DFT results

## Ag5Sn (R32)
DFT-PBEsol results
cell volume per atom: 17.6 Å³/atom

## monoclinic PdCu3Au (#8), 8 GPa
DFT-PBEsol results
cell volume per atom: 12.7 Å³/atom

## orthorhombic Fe6GaAl5 (#65), spin-paired calculation
BEEF-vdW results
cell volume per atom: 11.9 Å³/atom

## cubic CaHF (#215)
DFT (r2SCAN) results
cell volume per atom: 13.4 Å³/atom